Simulation summary

trigonal Nb2CBi (No. 164) was studied in r2SCAN, where its total magnetic moment per atom equals 0.00 μB/atom.
trigonal In2Al2C (No. 164) was studied in r2SCAN, where its total magnetic moment per atom equals 0.00 μB/atom.
Within optB86b-vdW, Si31P2Se31S32 (P1) is found to have a total magnetic moment per atom of 0.00 μB/atom.
orthorhombic W4NiIr3 (No. 38) was studied in r2SCAN, where its total magnetic moment per atom equals 0.00 μB/atom.
rhombohedral Mg2MoB4 (No. 166) was studied in LDA, where its total magnetic moment per atom equals 0.00 μB/atom.
Within r2SCAN, tetragonal HfZnGe (No. 139) is found to have a total magnetic moment per atom of 0.00 μB/atom.
Within r²SCAN+rVV10, monoclinic Sc2AlSb3O12 (No. 14) is found to have a total magnetic moment per atom of 0.00 μB/atom.
Within r2SCAN, hexagonal Mo4N5 (No. 186) is found to have a total magnetic moment per atom of 0.00 μB/atom.
Be2SiO4 (R-3) was studied in r2SCAN, where its total magnetic moment per atom equals 0.00 μB/atom.
Within r2SCAN, tetragonal ScPt5Ge (No. 123) is found to have a total magnetic moment per atom of 0.00 μB/atom.
orthorhombic Pt2BiSb (No. 51) was studied in r²SCAN+rVV10, where its total magnetic moment per atom equals 0.00 μB/atom.
Within r2SCAN, orthorhombic HfFeAl (No. 63) is found to have a total magnetic moment per atom of 0.00 μB/atom.
trigonal CsZr6Se8 (No. 147) was studied in r2SCAN, where its total magnetic moment per atom equals 0.00 μB/atom.
monoclinic Ca2AlTaO6 (No. 14) was studied in r2SCAN, where its total magnetic moment per atom equals 0.00 μB/atom.
triclinic Ba7CuNb16O48 (No. 1) was studied in r²SCANh (remark: the magnetic order is undecided), where its total magnetic moment per atom equals 0.01 μB/atom.
Within r2SCAN, tetragonal Rh3Al2 (No. 139) is found to have a total magnetic moment per atom of 0.00 μB/atom.
Within r2SCAN, monoclinic HfZrO2Se2 (No. 4) is found to have a total magnetic moment per atom of 0.00 μB/atom.
Within r2SCAN, tetragonal Mn2RuAg (No. 129) is found to have a total magnetic moment per atom of 0.00 μB/atom.
Within r2SCAN, tetragonal TiCo5 (No. 123) is found to have a total magnetic moment per atom of 1.11 μB/atom.
rhombohedral RbErS2 (No. 166) was studied in r2SCAN (remark: 4f moments left out), where its total magnetic moment per atom equals 0.00 μB/atom.
trigonal SrBAsO5 (No. 144) was studied in r2SCAN, where its total magnetic moment per atom equals 0.00 μB/atom.
Rb2GeBr4 (P21/m) was studied in r2SCAN, where its total magnetic moment per atom equals 0.00 μB/atom.
Pd3AuS4 (P2/m) was studied in r2SCAN, where its total magnetic moment per atom equals 0.00 μB/atom.
orthorhombic Lu2Ti2O5Se2 (No. 65) was studied in r2SCAN, where its total magnetic moment per atom equals 0.00 μB/atom.